Formula & Functional & Remark & log₁₀ of the forward rate constant k$_f$ (s⁻¹) at 200 °C & log₁₀ of the forward rate constant k$_f$ (s⁻¹) at 300 °C & log₁₀ of the forward rate constant k$_f$ (s⁻¹) at 400 °C & log10 of the reverse rate constant in s⁻¹ at 300 °C, per site at unit coverages & log10 of the reactive sticking coefficient at 300 °C \\
\hline
reaction C2H4* → 2 CH2* on Si-terminated C54-TiSi2(111) & harmonic transition-state theory on optB88-vdW//rev-vdW-DF2 & the same calculation in rev-vdW-DF2 missed its lab check on barriers & 1.2 & 3.3 & 4.9 & 4.9 & -7.3 \\